- N₂H₄* → 2 NH₂* on NH-precovered Ru(101̄5) (8.9 NH/nm²), simulation cell of 1.35 nm² in the surface plane: RPBE//rev-vdW-DF2 (remark: the layer rearranges into a higher form than its reference, and a lower one may exist) Ea from the adsorbed reactant 0.99 eV, transition-state energy relative to the separately adsorbed products 3.11 eV, TS energy shift, covered minus clean surface, gas-referenced 1.89 eV
- bond-breaking step MoO₂Br₂* → MoO₂Br* + Br* on boron-precovered molybdenum (321), 16.2 B nm⁻², simulation cell of 1.11 nm² in the surface plane: r²SCAN+rVV10//rev-vdW-DF2 (remark: the same calculation in rev-vdW-DF2 missed its lab check on clean surfaces' barriers; it may split as it lands; the search may have missed a lower arrangement of the layer) Ea from the adsorbed reactant 0.36 eV
- the reaction Zn(Me-amd)* → Zn* + Me-amd* on Co(0001), Me-amd: N,N'-dimethylacetamidinate: optB88-vdW//rev-vdW-DF2 (remark: the same calculation in rev-vdW-DF2 missed its lab check; the saddle has no imaginary mode on a rigid slab) Ea from the adsorbed reactant 0.11 eV
- Al(CH₃CH(CH₂)CH₃)Cl₂* ⟶ AlCl₂* + CH₃CH(CH₂)CH₃* over the Al termination of D023-type ZrAl₃(110): RPBE//rev-vdW-DF2 Ea from the adsorbed reactant 0.48 eV, transition-state level on the energy profile, with the gas-phase reactant as zero -0.46 eV
- the reaction Al(CH3CH(CH2)CH3)2(hfac)* → Al(CH3CH(CH2)CH3)2* + hfac* on Al/Cu-terminated η2-CuAl(001) (axes b < c < a), hfac: hexafluoroacetylacetonate: r²SCAN+rVV10//rev-vdW-DF2 (remark: the same calculation in rev-vdW-DF2 missed its lab check; only an estimate, as no saddle converged) Ea from the adsorbed reactant 1.32 eV, transition-state level on the energy profile, with the gas-phase reactant as zero -1.96 eV
- reaction Co(Me-amd)2* → Co(CH3NC(CH2)NCH3)(Me-amd)* + H* on Si-terminated CoSi2(111) precovered with 5.4 CH3 per nm², 1.49 nm² cell, Me-amd: N,N'-dimethylacetamidinate: r²SCAN+rVV10//rev-vdW-DF2 (remark: the same calculation in rev-vdW-DF2 missed its lab check on clean surfaces' barriers; the surface itself rearranges; an adsorbed state may be short-lived; may be bound too weakly, as this method favours another spin) Ea from the adsorbed reactant 1.67 eV
- reaction Ru(Me-amd)2(CO)2* → Ru(Me-amd)2(CO)* + CO* on Al-terminated RuAl(100) precovered with 4.3 C2H5 per nm², 1.61 nm² cell, Me-amd: N,N'-dimethylacetamidinate: rev-vdW-DF2 (remark: this method missed its lab check on clean surfaces' barriers) Ea from the adsorbed reactant 1.86 eV, transition-state level on the energy profile, with the gas-phase reactant as zero 0.92 eV
- HCO* → CH* + O* on the Si-terminated Mo₅Si₃(110) surface: optB88-vdW//rev-vdW-DF2 (remark: the same calculation in rev-vdW-DF2 missed its lab check) Ea from the adsorbed reactant 0.66 eV